Simulation summary

TiPbSe2Te2, nanosheet | r²SCAN | E_f -0.55 eV atom⁻¹
Sn3SSeTe (space group P3m1) | GGA-PBEsol | E_f -0.39 eV atom⁻¹
SnGe2SiO8 (space group Imm2) | GGA-PBEsol (remark: doubtful: it includes the strain energy of another functional's geometry) | E_f -1.97 eV atom⁻¹
AlCd2InO5 (space group P6_3/mmc) | r²SCAN | E_f -1.65 eV atom⁻¹
In4P2BiSb (space group Pmm2) | GGA-PBE | E_f -0.09 eV atom⁻¹
GeSnO4 (space group P21/c) | MACE-MPA-0 (machine-learned potential) | E_f -1.77 eV atom⁻¹
K2CoNiO4 (space group P-3m1) | GGA-PBE | E_f -1.07 eV atom⁻¹
Li8VO6 (space group R-3) | r²SCAN (remark: doubtful: it includes the strain energy of another functional's geometry) | E_f -2.19 eV atom⁻¹